Simulation summary

Compound & Space group & Functional & Remark & Result \\
\hline
Ba1 N10 Si7 & Pc, monoclinic & DFT-r2SCAN & signs depend on the cell's orientation & linear electrooptic coefficient r62 (ionic term) -0.23 pm/V; linear electrooptic coefficient r23 (ionic term) 0.37 pm/V; linear electrooptic coefficient r13 (ionic term) 0.06 pm/V; linear electrooptic coefficient r33 (ionic term) 0.28 pm/V; linear electrooptic coefficient r53 (ionic term) -0.03 pm/V; linear electrooptic coefficient r51 (ionic term) -0.06 pm/V \\
Ag$_{3}$PO$_{4}$ (silver phosphate) & R3c, rhombohedral & DFT-r2SCAN & signs depend on the cell's orientation & linear electrooptic coefficient r13 (ionic term) -3.35 pm/V; linear electrooptic coefficient r22 (ionic term) 1.63 pm/V; linear electrooptic coefficient r51 (ionic term) -1.02 pm/V; linear electrooptic coefficient r33 (ionic term) 0.91 pm/V \\
crawfordite (Na$_{3}$Sr(CO$_{3}$)(PO$_{4}$)) & - & DFT-r2SCAN & signs depend on the cell's orientation & linear electrooptic coefficient r22 (ionic term) 1.46 pm/V; linear electrooptic coefficient r41 (ionic term) -0.47 pm/V; linear electrooptic coefficient r32 (ionic term) 0.21 pm/V; linear electrooptic coefficient r61 (ionic term) -0.51 pm/V; linear electrooptic coefficient r63 (ionic term) -0.32 pm/V; linear electrooptic coefficient r52 (ionic term) 0.25 pm/V \\
Ag2 Ba1 F2 Sr1 Te2 & P4mm, tetragonal & DFT-r2SCAN & signs depend on the cell's orientation & linear electrooptic coefficient r13 (ionic term) 1.10 pm/V; linear electrooptic coefficient r33 (ionic term) -0.36 pm/V; linear electrooptic coefficient r51 (ionic term) -0.24 pm/V \\
S1 Se3 Zn4 & P-43m, cubic & DFT-r2SCAN & signs depend on the cell's orientation & linear electrooptic coefficient r41 (ionic term) 0.29 pm/V \\
Ba8In8O19 & Cm & DFT-r2SCAN & signs depend on the cell's orientation & linear electrooptic coefficient r13 (ionic term) -1.23 pm/V; linear electrooptic coefficient r33 (ionic term) -1.39 pm/V; linear electrooptic coefficient r51 (ionic term) -1.22 pm/V; linear electrooptic coefficient r21 (ionic term) 1.23 pm/V; linear electrooptic coefficient r31 (ionic term) -1.20 pm/V; linear electrooptic coefficient r23 (ionic term) 1.03 pm/V \\
Al1 H6 Li1 Mg1 & P321, trigonal & DFT-r2SCAN & signs depend on the cell's orientation & linear electrooptic coefficient r41 (ionic term) -0.31 pm/V; linear electrooptic coefficient r11 (ionic term) -0.14 pm/V \\
Cd1 Mg4 Se5 & P3m1, trigonal & r²SCAN and r²SCAN+rVV10 & signs depend on the cell's orientation & linear electrooptic coefficient r22 (ionic term) 0.31 pm/V; linear electrooptic coefficient r13 (ionic term) 0.06 pm/V; linear electrooptic coefficient r51 (ionic term) 0.12 pm/V; linear electrooptic coefficient r33 (ionic term) -1.05 pm/V \\
Bi1 Mg3 Sb1 & P3m1, trigonal & r²SCAN and r²SCAN+rVV10 & signs depend on the cell's orientation & linear electrooptic coefficient r33 (ionic term) -0.12 pm/V; linear electrooptic coefficient r51 (ionic term) -0.34 pm/V; linear electrooptic coefficient r13 (ionic term) -0.06 pm/V; linear electrooptic coefficient r22 (ionic term) -0.03 pm/V \\
ZnGa$_{2}$S$_{4}$ (zinc thiogallate) & P-42m, tetragonal & DFT-r2SCAN & signs depend on the cell's orientation & linear electrooptic coefficient r41 (ionic term) -0.28 pm/V; linear electrooptic coefficient r63 (ionic term) -0.22 pm/V \\
In1 Sb1 Se3 & Cmc2$_{1}$, orthorhombic & r²SCAN and r²SCAN+rVV10 & signs depend on the cell's orientation & linear electrooptic coefficient r33 (ionic term) -9.04 pm/V; linear electrooptic coefficient r51 (ionic term) 8.29 pm/V; linear electrooptic coefficient r13 (ionic term) 5.96 pm/V; linear electrooptic coefficient r23 (ionic term) -1.43 pm/V; linear electrooptic coefficient r42 (ionic term) -0.78 pm/V \\
Zn2TeSe & Cm & r²SCAN and r²SCAN+rVV10 & signs depend on the cell's orientation & linear electrooptic coefficient r11 (ionic term) -0.09 pm/V; linear electrooptic coefficient r23 (ionic term) 0.18 pm/V; linear electrooptic coefficient r42 (ionic term) 0.15 pm/V; linear electrooptic coefficient r53 (ionic term) 0.10 pm/V; linear electrooptic coefficient r31 (ionic term) 0.09 pm/V; linear electrooptic coefficient r33 (ionic term) 0.01 pm/V \\
ZnSnAsP & I212121 & DFT-r2SCAN & signs depend on the cell's orientation & linear electrooptic coefficient r63 (ionic term) 0.85 pm/V; linear electrooptic coefficient r41 (ionic term) 0.86 pm/V; linear electrooptic coefficient r52 (ionic term) 0.88 pm/V \\
Ba2 In1 Te5 Y1 & Cmc2$_{1}$, orthorhombic & r²SCAN and r²SCAN+rVV10 & signs depend on the cell's orientation & linear electrooptic coefficient r13 (ionic term) 0.54 pm/V; linear electrooptic coefficient r51 (ionic term) 0.30 pm/V; linear electrooptic coefficient r23 (ionic term) -0.68 pm/V; linear electrooptic coefficient r42 (ionic term) -0.75 pm/V; linear electrooptic coefficient r33 (ionic term) 0.16 pm/V \\
Al6 B3 H4 Mg3 Na1 O31 Si6 & R3m, rhombohedral & DFT-r2SCAN & signs depend on the cell's orientation & linear electrooptic coefficient r33 (ionic term) -0.71 pm/V; linear electrooptic coefficient r22 (ionic term) -0.07 pm/V; linear electrooptic coefficient r13 (ionic term) -0.28 pm/V; linear electrooptic coefficient r51 (ionic term) 0.05 pm/V \\
AgAlGeSe4 & I-4 & r²SCAN and r²SCAN+rVV10 & signs depend on the cell's orientation & linear electrooptic coefficient r41 (ionic term) 1.84 pm/V; linear electrooptic coefficient r63 (ionic term) 0.14 pm/V; linear electrooptic coefficient r51 (ionic term) -0.11 pm/V; linear electrooptic coefficient r13 (ionic term) 0.34 pm/V \\
F5 N2 Nb1 & Imm2, orthorhombic & r²SCAN and r²SCAN+rVV10 & signs depend on the cell's orientation & linear electrooptic coefficient r23 (ionic term) 2.04 pm/V; linear electrooptic coefficient r13 (ionic term) 1.28 pm/V; linear electrooptic coefficient r33 (ionic term) 2.08 pm/V; linear electrooptic coefficient r42 (ionic term) 0.28 pm/V; linear electrooptic coefficient r51 (ionic term) -0.30 pm/V \\
MgCdZn2S4 & I-42m & DFT-r2SCAN & signs depend on the cell's orientation & linear electrooptic coefficient r63 (ionic term) -0.57 pm/V; linear electrooptic coefficient r41 (ionic term) -0.42 pm/V \\
Ag2 O6 Te1 Ti1 & R3, rhombohedral & DFT-r2SCAN & signs depend on the cell's orientation & linear electrooptic coefficient r22 (ionic term) -3.32 pm/V; linear electrooptic coefficient r33 (ionic term) 1.34 pm/V; linear electrooptic coefficient r51 (ionic term) 0.92 pm/V; linear electrooptic coefficient r11 (ionic term) 0.85 pm/V; linear electrooptic coefficient r41 (ionic term) -0.42 pm/V; linear electrooptic coefficient r13 (ionic term) -0.65 pm/V \\
Cu3NbSe2S2 & Cmm2 & DFT-r2SCAN & signs depend on the cell's orientation & linear electrooptic coefficient r51 (ionic term) 0.05 pm/V; linear electrooptic coefficient r13 (ionic term) 0.17 pm/V; linear electrooptic coefficient r23 (ionic term) -0.07 pm/V; linear electrooptic coefficient r42 (ionic term) -0.12 pm/V; linear electrooptic coefficient r33 (ionic term) -0.03 pm/V \\
As2 La4 O4 S5 & P1, triclinic & DFT-r2SCAN & signs depend on the cell's orientation & linear electrooptic coefficient r11 (ionic term) -2.66 pm/V; linear electrooptic coefficient r13 (ionic term) -3.88 pm/V; linear electrooptic coefficient r22 (ionic term) -2.00 pm/V; linear electrooptic coefficient r51 (ionic term) -1.35 pm/V; linear electrooptic coefficient r63 (ionic term) 1.79 pm/V; linear electrooptic coefficient r23 (ionic term) 1.15 pm/V \\
Nd4O4Se3 & Amm2 & DFT-r2SCAN & signs depend on the cell's orientation & linear electrooptic coefficient r51 (ionic term) 4.23 pm/V; linear electrooptic coefficient r13 (ionic term) 5.51 pm/V; linear electrooptic coefficient r33 (ionic term) 0.72 pm/V; linear electrooptic coefficient r42 (ionic term) 0.08 pm/V; linear electrooptic coefficient r23 (ionic term) -0.07 pm/V \\
chalcopyrite BeSnAs$_{2}$ & - & DFT-r2SCAN & signs depend on the cell's orientation & linear electrooptic coefficient r63 (ionic term) -0.03 pm/V; linear electrooptic coefficient r41 (ionic term) 0.62 pm/V \\
Be2 N3 P1 & Cmc2$_{1}$, orthorhombic & DFT-r2SCAN & signs depend on the cell's orientation & linear electrooptic coefficient r33 (ionic term) 1.06 pm/V; linear electrooptic coefficient r13 (ionic term) -0.27 pm/V; linear electrooptic coefficient r51 (ionic term) -0.26 pm/V; linear electrooptic coefficient r42 (ionic term) -0.23 pm/V; linear electrooptic coefficient r23 (ionic term) -0.25 pm/V \\
Ge1 Mg1 O12 S3 & R3c, rhombohedral & DFT-r2SCAN & signs depend on the cell's orientation & linear electrooptic coefficient r33 (ionic term) -0.09 pm/V; linear electrooptic coefficient r51 (ionic term) -0.42 pm/V; linear electrooptic coefficient r22 (ionic term) 0.09 pm/V; linear electrooptic coefficient r13 (ionic term) 0.16 pm/V \\
O4 S1 Te1 & Cc, monoclinic & DFT-r2SCAN & signs depend on the cell's orientation & linear electrooptic coefficient r11 (ionic term) -14.0 pm/V; linear electrooptic coefficient r53 (ionic term) -10.5 pm/V; linear electrooptic coefficient r51 (ionic term) -9.38 pm/V; linear electrooptic coefficient r13 (ionic term) -7.82 pm/V; linear electrooptic coefficient r31 (ionic term) -5.66 pm/V; linear electrooptic coefficient r21 (ionic term) -2.84 pm/V \\
Ag2 S4 Si1 Sr1 & I222, orthorhombic & DFT-r2SCAN & signs depend on the cell's orientation & linear electrooptic coefficient r52 (ionic term) -2.40 pm/V; linear electrooptic coefficient r41 (ionic term) -1.36 pm/V; linear electrooptic coefficient r63 (ionic term) -1.16 pm/V \\
Cd1 Mg1 S2 & Cm, monoclinic & DFT-r2SCAN & signs depend on the cell's orientation & linear electrooptic coefficient r11 (ionic term) 0.56 pm/V; linear electrooptic coefficient r42 (ionic term) -0.50 pm/V; linear electrooptic coefficient r23 (ionic term) -0.45 pm/V; linear electrooptic coefficient r31 (ionic term) -0.17 pm/V; linear electrooptic coefficient r53 (ionic term) -0.16 pm/V; linear electrooptic coefficient r62 (ionic term) -0.22 pm/V \\
CaLaAsS & R3m & r²SCAN and r²SCAN+rVV10 & signs depend on the cell's orientation & linear electrooptic coefficient r33 (ionic term) -2.05 pm/V; linear electrooptic coefficient r13 (ionic term) -2.75 pm/V; linear electrooptic coefficient r22 (ionic term) 0.47 pm/V; linear electrooptic coefficient r51 (ionic term) -0.92 pm/V \\
Tl3V5O14 & P31m & DFT-r2SCAN & signs depend on the cell's orientation & linear electrooptic coefficient r51 (ionic term) 7.60 pm/V; linear electrooptic coefficient r13 (ionic term) 1.66 pm/V; linear electrooptic coefficient r33 (ionic term) -4.64 pm/V; linear electrooptic coefficient r11 (ionic term) 1.76 pm/V \\
As1 Rh1 Ti1 & F-43m, cubic & DFT-r2SCAN & signs depend on the cell's orientation & linear electrooptic coefficient r41 (ionic term) -1.10 pm/V \\
LaScO2S & P4mm & DFT-r2SCAN & signs depend on the cell's orientation & linear electrooptic coefficient r33 (ionic term) -2.16 pm/V; linear electrooptic coefficient r51 (ionic term) 3.09 pm/V; linear electrooptic coefficient r13 (ionic term) 2.43 pm/V \\